{"formula": "hexagonal Y₃NiIn₅ intermetallic", "sg": "P6̄2m, #189", "xc": "r2SCAN meta-GGA", "bare intraband plasma frequency ħω_p [eV]": 2.57, "lowest principal unscreened plasma frequency [eV]": 2.04, "position of the lowest plasmon resonance [eV]": 12.61, "fraction of incident sunlight absorbed by an opaque specimen [%]": 46, "light transmittance τv of a 10 nm layer [%]": 25, "bandwidth of hyperbolic dispersion [eV]": 0.00}
{"formula": "orthorhombic Y₃Rh₇P₂ (yttrium rhodium phosphide)", "sg": "Cmmm, #65", "xc": "r2SCAN meta-GGA", "bare intraband plasma frequency ħω_p [eV]": 3.31, "lowest principal unscreened plasma frequency [eV]": 2.81, "position of the lowest plasmon resonance [eV]": 13.14, "negative of the ratio of the real to the imaginary part of the permittivity at 633 nm": 0.05, "fraction of incident sunlight absorbed by an opaque specimen [%]": 40, "light transmittance τv of a 10 nm layer [%]": 19}
{"formula": "orthorhombic SrRhGa₄ intermetallic", "sg": "Pmma, #51", "xc": "r2SCAN meta-GGA", "bare intraband plasma frequency ħω_p [eV]": 4.01, "lowest principal unscreened plasma frequency [eV]": 3.31, "position of the lowest plasmon resonance [eV]": 13.80, "fraction of incident sunlight absorbed by an opaque specimen [%]": 42, "light transmittance τv of a 10 nm layer [%]": 17, "bandwidth of hyperbolic dispersion [eV]": 0.00}
{"formula": "tetragonal ZrMn₂Si₂ (zirconium manganese silicide)", "sg": "I4/mmm, #139", "xc": "r2SCAN meta-GGA", "bare intraband plasma frequency ħω_p [eV]": 4.22, "lowest principal unscreened plasma frequency [eV]": 3.81, "position of the lowest plasmon resonance [eV]": 18.90, "fraction of incident sunlight absorbed by an opaque specimen [%]": 45, "light transmittance τv of a 10 nm layer [%]": 25, "bandwidth of hyperbolic dispersion [eV]": 0.00}
{"formula": "CaIr2Zn2B", "sg": "P4/mmm", "xc": "r2SCAN meta-GGA", "bare intraband plasma frequency ħω_p [eV]": 4.17, "lowest principal unscreened plasma frequency [eV]": 3.99, "position of the lowest plasmon resonance [eV]": 14.55, "fraction of incident sunlight absorbed by an opaque specimen [%]": 54, "light transmittance τv of a 10 nm layer [%]": 38, "bandwidth of hyperbolic dispersion [eV]": 0.00}
{"formula": "tetragonal Ca₂Pt₇AlP₃ (calcium platinum aluminum phosphide)", "sg": "I4̄m2, #119", "xc": "r2SCAN meta-GGA", "bare intraband plasma frequency ħω_p [eV]": 2.47, "lowest principal unscreened plasma frequency [eV]": 0.99, "position of the lowest plasmon resonance [eV]": 16.03, "fraction of incident sunlight absorbed by an opaque specimen [%]": 44, "light transmittance τv of a 10 nm layer [%]": 24, "bandwidth of hyperbolic dispersion [eV]": 0.00}
{"formula": "ScMgIrPt", "sg": "F-43m", "xc": "r2SCAN meta-GGA", "bare intraband plasma frequency ħω_p [eV]": 4.06, "position of the lowest plasmon resonance [eV]": 12.07, "negative of the ratio of the real to the imaginary part of the permittivity at 633 nm": 0.89, "fraction of incident sunlight absorbed by an opaque specimen [%]": 31, "light transmittance τv of a 10 nm layer [%]": 37, "average interband contribution to Im(ε) in the 800–2500 nm range": 58}
{"formula": "monoclinic CaNi₃P₂ (calcium nickel phosphide)", "sg": "C2/m, #12", "xc": "r2SCAN meta-GGA", "bare intraband plasma frequency ħω_p [eV]": 3.11, "lowest principal unscreened plasma frequency [eV]": 2.62, "position of the lowest plasmon resonance [eV]": 17.84, "negative of the ratio of the real to the imaginary part of the permittivity at 633 nm": 0.18, "fraction of incident sunlight absorbed by an opaque specimen [%]": 44, "light transmittance τv of a 10 nm layer [%]": 38}
{"formula": "rhombohedral Sc₂C (discandium carbide)", "sg": "R3̄m, #166", "xc": "r2SCAN meta-GGA", "bare intraband plasma frequency ħω_p [eV]": 2.31, "lowest principal unscreened plasma frequency [eV]": 1.03, "position of the lowest plasmon resonance [eV]": 12.61, "fraction of incident sunlight absorbed by an opaque specimen [%]": 60, "light transmittance τv of a 10 nm layer [%]": 45, "bandwidth of hyperbolic dispersion [eV]": 0.06}
{"formula": "monoclinic Sr₆PS₂Br₃", "sg": "C2/m, #12", "xc": "r2SCAN+rVV10", "bare intraband plasma frequency ħω_p [eV]": 3.47, "lowest principal unscreened plasma frequency [eV]": 3.40, "position of the lowest plasmon resonance [eV]": 1.70, "above-plasmon transparency window width [eV]": 1.19, "fraction of incident sunlight absorbed by an opaque specimen [%]": 60, "light transmittance τv of a 10 nm layer [%]": 94}
{"formula": "tetragonal Pd₂VAl intermetallic", "sg": "P4/mmm, #123", "xc": "r2SCAN meta-GGA", "bare intraband plasma frequency ħω_p [eV]": 3.79, "lowest principal unscreened plasma frequency [eV]": 3.47, "position of the lowest plasmon resonance [eV]": 16.64, "fraction of incident sunlight absorbed by an opaque specimen [%]": 43, "light transmittance τv of a 10 nm layer [%]": 20, "bandwidth of hyperbolic dispersion [eV]": 0.00}
{"formula": "hexagonal GdRu₃B₂ (gadolinium ruthenium boride)", "sg": "P6/mmm, #191", "xc": "r2SCAN meta-GGA", "bare intraband plasma frequency ħω_p [eV]": 4.54, "lowest principal unscreened plasma frequency [eV]": 3.87, "position of the lowest plasmon resonance [eV]": 16.39, "negative of the ratio of the real to the imaginary part of the permittivity at 633 nm": 0.16, "fraction of incident sunlight absorbed by an opaque specimen [%]": 40, "light transmittance τv of a 10 nm layer [%]": 33}
{"formula": "monoclinic SrCuZn₁₁ intermetallic", "sg": "C2/m, #12", "xc": "r2SCAN meta-GGA", "bare intraband plasma frequency ħω_p [eV]": 5.95, "lowest principal unscreened plasma frequency [eV]": 5.29, "position of the lowest plasmon resonance [eV]": 11.77, "negative of the ratio of the real to the imaginary part of the permittivity at 633 nm": 0.68, "fraction of incident sunlight absorbed by an opaque specimen [%]": 24, "light transmittance τv of a 10 nm layer [%]": 15}
{"formula": "tetragonal Sr₄Sb₂N", "sg": "I4/mmm, #139", "xc": "r2SCAN+rVV10", "bare intraband plasma frequency ħω_p [eV]": 2.17, "lowest principal unscreened plasma frequency [eV]": 1.53, "position of the lowest plasmon resonance [eV]": 9.29, "fraction of incident sunlight absorbed by an opaque specimen [%]": 73, "light transmittance τv of a 10 nm layer [%]": 82, "bandwidth of hyperbolic dispersion [eV]": 0.00}
{"formula": "Ti2Rh3Ir3", "sg": "Pmmm", "xc": "r2SCAN meta-GGA", "bare intraband plasma frequency ħω_p [eV]": 5.91, "lowest principal unscreened plasma frequency [eV]": 5.31, "position of the lowest plasmon resonance [eV]": 12.01, "fraction of incident sunlight absorbed by an opaque specimen [%]": 35, "light transmittance τv of a 10 nm layer [%]": 8, "bandwidth of hyperbolic dispersion [eV]": 0.00}
{"formula": "tetragonal Ti₂W₂Rh intermetallic", "sg": "I4/mmm, #139", "xc": "r2SCAN meta-GGA", "bare intraband plasma frequency ħω_p [eV]": 3.97, "lowest principal unscreened plasma frequency [eV]": 2.42, "position of the lowest plasmon resonance [eV]": 14.02, "fraction of incident sunlight absorbed by an opaque specimen [%]": 38, "light transmittance τv of a 10 nm layer [%]": 15, "bandwidth of hyperbolic dispersion [eV]": 0.00}
{"formula": "orthorhombic CaSb₂ (calcium diantimonide)", "sg": "Cmcm, #63", "xc": "r2SCAN+rVV10", "bare intraband plasma frequency ħω_p [eV]": 4.75, "lowest principal unscreened plasma frequency [eV]": 1.52, "position of the lowest plasmon resonance [eV]": 14.48, "negative of the ratio of the real to the imaginary part of the permittivity at 633 nm": 0.23, "fraction of incident sunlight absorbed by an opaque specimen [%]": 37, "light transmittance τv of a 10 nm layer [%]": 32}
{"formula": "tetragonal Ag₂AuSn intermetallic", "sg": "I4̄m2, #119", "xc": "r2SCAN meta-GGA", "bare intraband plasma frequency ħω_p [eV]": 6.22, "lowest principal unscreened plasma frequency [eV]": 5.73, "position of the lowest plasmon resonance [eV]": 10.05, "negative of the ratio of the real to the imaginary part of the permittivity at 633 nm": 0.67, "fraction of incident sunlight absorbed by an opaque specimen [%]": 27, "light transmittance τv of a 10 nm layer [%]": 22}
{"formula": "tetragonal LaCoSn₃ intermetallic", "sg": "I4mm, #107", "xc": "r2SCAN meta-GGA", "bare intraband plasma frequency ħω_p [eV]": 3.04, "lowest principal unscreened plasma frequency [eV]": 2.97, "position of the lowest plasmon resonance [eV]": 13.68, "negative of the ratio of the real to the imaginary part of the permittivity at 633 nm": 0.06, "fraction of incident sunlight absorbed by an opaque specimen [%]": 43, "light transmittance τv of a 10 nm layer [%]": 22}
{"formula": "orthorhombic TmAl intermetallic", "sg": "Pbcm, #57", "xc": "r2SCAN meta-GGA", "bare intraband plasma frequency ħω_p [eV]": 2.46, "lowest principal unscreened plasma frequency [eV]": 1.87, "position of the lowest plasmon resonance [eV]": 14.31, "negative of the ratio of the real to the imaginary part of the permittivity at 633 nm": 0.20, "fraction of incident sunlight absorbed by an opaque specimen [%]": 41, "light transmittance τv of a 10 nm layer [%]": 25}
{"formula": "orthorhombic MgRhCuGa intermetallic", "sg": "Pmmm, #47", "xc": "r2SCAN meta-GGA", "bare intraband plasma frequency ħω_p [eV]": 6.42, "lowest principal unscreened plasma frequency [eV]": 5.06, "position of the lowest plasmon resonance [eV]": 16.40, "negative of the ratio of the real to the imaginary part of the permittivity at 633 nm": 0.49, "fraction of incident sunlight absorbed by an opaque specimen [%]": 36, "light transmittance τv of a 10 nm layer [%]": 45}
{"formula": "tetragonal CaNi₂GeAs", "sg": "I4mm, #107", "xc": "r2SCAN meta-GGA", "bare intraband plasma frequency ħω_p [eV]": 4.66, "lowest principal unscreened plasma frequency [eV]": 4.45, "position of the lowest plasmon resonance [eV]": 16.45, "fraction of incident sunlight absorbed by an opaque specimen [%]": 47, "light transmittance τv of a 10 nm layer [%]": 40, "bandwidth of hyperbolic dispersion [eV]": 0.00}
{"formula": "tetragonal Ni₆SbTe₂", "sg": "I4mm, #107", "xc": "r2SCAN meta-GGA", "bare intraband plasma frequency ħω_p [eV]": 3.75, "lowest principal unscreened plasma frequency [eV]": 1.70, "position of the lowest plasmon resonance [eV]": 17.07, "negative of the ratio of the real to the imaginary part of the permittivity at 633 nm": 0.48, "fraction of incident sunlight absorbed by an opaque specimen [%]": 40, "light transmittance τv of a 10 nm layer [%]": 38}
{"formula": "GdIr2B2", "sg": "Fddd", "xc": "r2SCAN meta-GGA", "bare intraband plasma frequency ħω_p [eV]": 3.96, "lowest principal unscreened plasma frequency [eV]": 3.14, "position of the lowest plasmon resonance [eV]": 17.55, "fraction of incident sunlight absorbed by an opaque specimen [%]": 52, "light transmittance τv of a 10 nm layer [%]": 35, "bandwidth of hyperbolic dispersion [eV]": 0.00}
{"formula": "orthorhombic SrLa₂Rh₄As₄ (strontium lanthanum rhodium arsenide)", "sg": "Pmmm, #47", "xc": "r2SCAN meta-GGA", "bare intraband plasma frequency ħω_p [eV]": 2.66, "lowest principal unscreened plasma frequency [eV]": 1.90, "position of the lowest plasmon resonance [eV]": 14.47, "fraction of incident sunlight absorbed by an opaque specimen [%]": 50, "light transmittance τv of a 10 nm layer [%]": 30, "bandwidth of hyperbolic dispersion [eV]": 0.00}
{"formula": "tetragonal CaLaCo₄B₄ (calcium lanthanum cobalt boride)", "sg": "P4/mmm, #123", "xc": "r2SCAN meta-GGA", "bare intraband plasma frequency ħω_p [eV]": 3.14, "lowest principal unscreened plasma frequency [eV]": 2.99, "position of the lowest plasmon resonance [eV]": 14.24, "fraction of incident sunlight absorbed by an opaque specimen [%]": 51, "light transmittance τv of a 10 nm layer [%]": 37, "bandwidth of hyperbolic dispersion [eV]": 0.00}
{"formula": "SrPd2InSn", "sg": "P21/m", "xc": "r2SCAN meta-GGA", "bare intraband plasma frequency ħω_p [eV]": 4.88, "lowest principal unscreened plasma frequency [eV]": 4.34, "position of the lowest plasmon resonance [eV]": 10.99, "negative of the ratio of the real to the imaginary part of the permittivity at 633 nm": 1.1, "fraction of incident sunlight absorbed by an opaque specimen [%]": 31, "light transmittance τv of a 10 nm layer [%]": 44}
{"formula": "rhombohedral Ba₆Pt₂S (barium platinum sulfide)", "sg": "R3̄, #148", "xc": "r2SCAN meta-GGA", "bare intraband plasma frequency ħω_p [eV]": 2.09, "lowest principal unscreened plasma frequency [eV]": 2.01, "position of the lowest plasmon resonance [eV]": 8.45, "negative of the ratio of the real to the imaginary part of the permittivity at 633 nm": 0.18, "fraction of incident sunlight absorbed by an opaque specimen [%]": 61, "light transmittance τv of a 10 nm layer [%]": 71}
{"formula": "Ba2Pd2In", "sg": "Fdd2", "xc": "r2SCAN meta-GGA", "bare intraband plasma frequency ħω_p [eV]": 2.25, "lowest principal unscreened plasma frequency [eV]": 1.93, "position of the lowest plasmon resonance [eV]": 8.78, "negative of the ratio of the real to the imaginary part of the permittivity at 633 nm": 0.40, "fraction of incident sunlight absorbed by an opaque specimen [%]": 45, "light transmittance τv of a 10 nm layer [%]": 39}
{"formula": "tetragonal La₃BiO₂ (lanthanum bismuth oxide)", "sg": "I4/mmm, #139", "xc": "r2SCAN meta-GGA", "bare intraband plasma frequency ħω_p [eV]": 3.51, "lowest principal unscreened plasma frequency [eV]": 2.42, "position of the lowest plasmon resonance [eV]": 13.03, "fraction of incident sunlight absorbed by an opaque specimen [%]": 58, "light transmittance τv of a 10 nm layer [%]": 59, "bandwidth of hyperbolic dispersion [eV]": 0.00}
{"formula": "rhombohedral Zr₂Au₂Zn₁₅ intermetallic", "sg": "R3̄m, #166", "xc": "r2SCAN meta-GGA", "bare intraband plasma frequency ħω_p [eV]": 3.88, "lowest principal unscreened plasma frequency [eV]": 3.78, "position of the lowest plasmon resonance [eV]": 13.20, "fraction of incident sunlight absorbed by an opaque specimen [%]": 41, "light transmittance τv of a 10 nm layer [%]": 23, "bandwidth of hyperbolic dispersion [eV]": 0.00}
{"formula": "rhombohedral SrHfBi₂ intermetallic", "sg": "R3̄m, #166", "xc": "r2SCAN+rVV10", "bare intraband plasma frequency ħω_p [eV]": 2.28, "lowest principal unscreened plasma frequency [eV]": 1.86, "position of the lowest plasmon resonance [eV]": 12.07, "fraction of incident sunlight absorbed by an opaque specimen [%]": 56, "light transmittance τv of a 10 nm layer [%]": 44, "bandwidth of hyperbolic dispersion [eV]": 0.00}